Computed values

hybrid DFT (HSE06) predicts that Nb$_4$PtRh$_{11}$ (I4/mmm) (remark: doubtful: the average over energy may be far from the value at the Fermi level itself, and can even change the other way) has a mean density of states in a window of roughly ±0.4 eV centred on E$_F$ of 0.416 states/eV per atom.
DFT-PBEsol predicts that Ge$_2$La$_3$Pt$_4$Si$_2$ (Immm) has a mean density of states in a window of roughly ±0.4 eV centred on E$_F$ of 0.656 states/eV per atom.
DFT (r2SCAN) gives Al$_4$Cu$_9$ (P$\bar{4}$3m) a mean density of states in a window of roughly ±0.4 eV centred on E$_F$ of 0.176 states/eV per atom.
DFT (LDA) gives ordered In$_{1.5}$Al$_{0.5}$NP (Cm) a mean density of states in a window of roughly ±0.4 eV centred on E$_F$ of 0.080 states/eV per atom.